Crystal & System & Method & Remark & Total cross section for ionization by electron impact at 100 eV [Å²] & Total cross section for ionization by electron impact at 200 eV [Å²] & Total cross section for ionization by electron impact at 500 eV [Å²] & Total cross section for ionization by electron impact at 1000 eV [Å²] \\
\hline
gaseous AlOCl & name: chlorooxoaluminium & binary-encounter-Bethe (BEB) theory on Hartree-Fock orbitals with an ωB97M-V threshold & not checked against measurements & 7.29 & 5.77 & 3.38 & 2.04 \\